NbWMo2S5Se3, sheet, -1% biaxial strain in its plane | PBE | density of electronic states g(E) within roughly 0.2 eV on either side of the Fermi level: 0.394 states/eV per atom | strain energy E_s: 3.316 meV per atom | mean normal membrane stress (tension positive): -1.471 N/m